Simulation summary

crystal	symmetry	functional	result
orthorhombic MgGeN<sub>2</sub>	-	r2SCAN	average volume per atom 11.7 Å³ per atom
Na<sub>3</sub>BSe<sub>3</sub>	#176	HSE06	calculated minimum direct band gap 3.36 eV; mass per unit volume 2.85 g/cm^3; decomposition energy (negative if stable) 27 meV/atom
MgSeO<sub>4</sub>	#74	HSEsol	average volume per atom 11.2 Å³ per atom
In<sub>4</sub>P<sub>2</sub>Te<sub>3</sub>	#44	r²SCAN+rVV10	elastic shear modulus 21 GPa; modulus of elasticity in tension 54 GPa